compound	case	theory	remark	result
ligand redistribution BCl3(g) + Zn(C2H5)2(g) → BCl2CH2CH3(g) + Zn(C2H5)Cl(g)	-	ωB97M-V//ωB97X-D3(BJ)	not checked against measurements	H(products) − H(reactants) at 298 K -114.2 kJ/mol; ΔG_rxn (100 °C, 1 bar) -116.2 kJ/mol; ΔG_rxn (200 °C, 1 bar) -116.8 kJ/mol; ΔG_rxn (300 °C, 1 bar) -117.3 kJ/mol; ΔG_rxn (400 °C, 1 bar) -117.8 kJ/mol
gas-phase reaction SiHCl3 → SiCl2 + HCl	-	r2SCAN-D4//PBE0-D3(BJ)	-	molar enthalpy of reaction, Δ_rH_m, at 298 K 243.1 kJ/mol
gas-phase reaction SbH2I → SbH + HI	-	ωB97M-V//PBE0-D3(BJ)	not checked against measurements	molar enthalpy of reaction, Δ_rH_m, at 298 K 169.9 kJ/mol; reaction free energy at 298 K and 1 bar 134 kJ/mol; reaction free energy at 500 K and 1 bar 110 kJ/mol; reaction free energy at 700 K and 1 bar 85 kJ/mol
the gas-phase reaction SiH2(NMe2)2 + HF → SiH2F(NMe2) + HNMe2	-	ωB97M(2)//PBE0-D3(BJ)	not checked against measurements	molar enthalpy of reaction, Δ_rH_m, at 298 K -84.4 kJ/mol
gas-phase abstraction Ir(acac)(CO)2 + CH3 → Ir(CH3C(O)CHC(CH2)O)(CO)2 + CH4	acac: acetylacetonate	r2SCAN-D4//ωB97X-D3(BJ)	the same calculation in ωB97M-V missed its lab check on transition metals' reaction enthalpies	H(products) − H(reactants) at 298 K -49.4 kJ/mol
gas-phase reaction HfI4 + cyclo[NHSiH2NHSiH2] → Hf(cyclo[NSiH2NHSiH2])I3 + HI	second reactant: a molecular model of a silazane ring of two Si; surface modeled: silicon nitride	CCSD(T)//ωB97X-D3(BJ)	not checked against measurements; a structure keeps a stray imaginary mode	H(products) − H(reactants) at 298 K 20.9 kJ/mol
homogeneous gas-phase silylation step RhCl3 + Si2H6 → Rh(SiH3)Cl2 + SiH3Cl	-	r2SCAN-D4//ωB97X-D3(BJ)	not checked against measurements; a ground state's spin is unsure	H(products) − H(reactants) at 298 K -174.2 kJ/mol
gas-phase reaction Y(OiPr)3 → Y(OH)(OiPr)2 + propene	-	ωB97M(2)//PBE0-D3(BJ)	not checked against measurements	molar enthalpy of reaction, Δ_rH_m, at 298 K 65.0 kJ/mol
the gas-phase ligand exchange NbBr5 + Si2H6 → NbHBr4 + SiH3SiH2Br	-	ωB97M-V//ωB97X-D3(BJ)	not checked against measurements	H(products) − H(reactants) at 298 K 0.8 kJ/mol; ΔG_rxn (100 °C, 1 bar) -9.7 kJ/mol; ΔG_rxn (200 °C, 1 bar) -12.3 kJ/mol; ΔG_rxn (300 °C, 1 bar) -15.0 kJ/mol; ΔG_rxn (400 °C, 1 bar) -17.6 kJ/mol
the gas-phase abstraction SiCl4 + H → SiCl3 + HCl	-	PBE0-D3(BJ)//ωB97X-D3(BJ)	-	H(products) − H(reactants) at 298 K 23.5 kJ/mol
the gas-phase reaction Mo(CO)5 + Si(NH2)(OSiH3)3 → MoH(NHSi(OSiH3)3)(CO)5	second reactant: a molecular model of an amino group on oxide; surface modeled: silicon oxynitride	PBE0-D3(BJ)//ωB97X-D3(BJ)	not checked against measurements; the pair has a much lower bound form, so the molecule may stay on the site instead; the product's new H bridges the metal and a ligand's carbon	H(products) − H(reactants) at 298 K 47.4 kJ/mol
Ru(CO)3 + CH3CH2I → Ru(C2H5)I(CO)3 (gas phase, oxidative addition)	-	PBE0-D3(BJ)//ωB97X-D3(BJ)	the same calculation in ωB97M-V missed its lab check on transition metals' reaction enthalpies	H(products) − H(reactants) at 298 K -214.5 kJ/mol
gas-phase reaction CH3CH2I → C2H4 + HI	-	RPBE//PBE0-D3(BJ)	not checked against measurements	298 K enthalpy of reaction 74.1 kJ/mol
gas-phase reaction YBr3 + NH3 → YBr2(NH2) + HBr	-	PBE0-D3(BJ)	not checked against measurements	molar enthalpy of reaction, Δ_rH_m, at 298 K 112.0 kJ/mol; ΔrS(298 K, 1 bar) 10 J/(mol K)
gas-phase reaction Pt(CH3)2(CO)2 → Pt(CH3)(CO)2 + CH3	-	r2SCAN+rVV10//PBE0-D3(BJ)	not checked against measurements	298 K enthalpy of reaction 246.1 kJ/mol
gas-phase reaction CH2C(NH2)NH2 → CHCNH2 + NH3	-	ωB97M(2)//PBE0-D3(BJ)	not checked against measurements	298 K enthalpy of reaction 160.7 kJ/mol
gas-phase reaction CH3C(O)CHCCH2 → CH3CO + CH2CCH	-	ωB97M(2)//PBE0-D3(BJ)	not checked against measurements	298 K enthalpy of reaction 320.0 kJ/mol
the gas-phase reaction GeEt4 + HF → GeEt3F + C2H6	-	PBE0-D3(BJ)	-	molar enthalpy of reaction, Δ_rH_m, at 298 K -91.0 kJ/mol; ΔrS(298 K, 1 bar) 24 J/(mol K)
the gas-phase reaction Al(iPr-amd)I2 → Al(CH3)I2 + CH3CH(CH3)NCNCH(CH3)CH3	iPr-amd: N,N'-diisopropylacetamidinate	PBE0-D3(BJ)	not checked against measurements	298 K enthalpy of reaction 291.0 kJ/mol; entropy change of the reaction at 298 K and 1 bar 219 J/(mol K)
gas-phase reaction Zn(NEtMe)2 + HF → ZnF(NEtMe) + HNEtMe	-	CCSD(T)//PBE0-D3(BJ)	not checked against measurements	molar enthalpy of reaction, Δ_rH_m, at 298 K -40.5 kJ/mol
gas-phase reaction Mg(NHtBu)2 → Mg(NH2)(NHtBu) + Me2C=CH2	-	CCSD(T)//PBE0-D3(BJ)	not checked against measurements	molar enthalpy of reaction, Δ_rH_m, at 298 K 63.3 kJ/mol
gas-phase reaction Hf(CH3)2Cp2 + Si(OH)(CH3)(OSiH3)2 → Hf(OSi(CH3)(OSiH3)2)(CH3)Cp2 + CH4	second reactant: a molecular model of a silanol beside a methyl; surface modeled: a low-k organosilicate	PW6B95-D3(BJ)//ωB97X-D3(BJ)	not checked against measurements	H(products) − H(reactants) at 298 K -216.2 kJ/mol
the gas-phase reaction Ti(tBu)4 → TiH(tBu)3 + Me2C=CH2	-	PBE0-D3(BJ)	not checked against measurements	molar enthalpy of reaction, Δ_rH_m, at 298 K 102.7 kJ/mol; ΔrS(298 K, 1 bar) 217 J/(mol K)
the gas-phase addition WO2Cl2 + CH3OH → WO(CH3O)(OH)Cl2	-	CCSD(T)//ωB97X-D3(BJ)	not checked against measurements	H(products) − H(reactants) at 298 K -56.1 kJ/mol
gas-phase reaction MoO2Br2 + SiH(OSiH3)3 → Mo(OSi(OSiH3)3)(OH)Br2	second reactant: a molecular model of a hydride; surface modeled: silica	PBE0-D3(BJ)//ωB97X-D3(BJ)	not checked against measurements; the new group bends back onto the metal, which a surface may not allow	H(products) − H(reactants) at 298 K -140.9 kJ/mol
gas-phase reaction Sr(hfac)2 + H2O → Sr(OH)(hfac) + Hhfac	hfac: hexafluoroacetylacetonato	r2SCAN-D4//PBE0-D3(BJ)	not checked against measurements	molar enthalpy of reaction, Δ_rH_m, at 298 K 147.9 kJ/mol
gas-phase reaction TiCp(NMe2)3 + HF → TiF(NMe2)3 + CpH	-	r2SCAN-D4//PBE0-D3(BJ)	not checked against measurements	molar enthalpy of reaction, Δ_rH_m, at 298 K -68.2 kJ/mol
gas-phase reaction Sn(dmamp)2 + HF → SnF(dmamp) + Hdmamp	dmamp: 1-dimethylamino-2-methyl-2-propoxo	PBE0-D3(BJ)	not checked against measurements	molar enthalpy of reaction, Δ_rH_m, at 298 K -21.2 kJ/mol; ΔrS(298 K, 1 bar) 65 J/(mol K)
gas-phase reaction CoCp(CO) + Si(CH3)(OSiH3)3 → Co(Si(OSiH3)3)(CH3)Cp(CO)	second reactant: a molecular model of a methyl; surface modeled: a low-k organosilicate	r2SCAN-D4//ωB97X-D3(BJ)	not checked against measurements; a species has a lower, rearranged form; a species is a high-lying singlet, not what would really form	H(products) − H(reactants) at 298 K -47.7 kJ/mol
gas-phase reaction Ru(PhEt)(chd) → Ru(PhEt) + chd	PhEt: ethylbenzene, chd: 1,3-cyclohexadiene	PBE0-D3(BJ)	not checked against measurements	298 K enthalpy of reaction 346.3 kJ/mol; entropy change of the reaction at 298 K and 1 bar 216 J/(mol K)
gas-phase reaction Te(OEt)2 + H2O → Te(OH)(OEt) + EtOH	-	ωB97M(2)//PBE0-D3(BJ)	not checked against measurements	molar enthalpy of reaction, Δ_rH_m, at 298 K 13.6 kJ/mol
ligand redistribution WCl5(g) + AlI3(g) → WCl4I(g) + AlClI2(g)	-	ωB97M-V//ωB97X-D3(BJ)	not checked against measurements; strong spin-orbit coupling is left out	H(products) − H(reactants) at 298 K -12.3 kJ/mol; ΔG_rxn (100 °C, 1 bar) -18.5 kJ/mol; ΔG_rxn (200 °C, 1 bar) -20.3 kJ/mol; ΔG_rxn (300 °C, 1 bar) -22.2 kJ/mol; ΔG_rxn (400 °C, 1 bar) -24.1 kJ/mol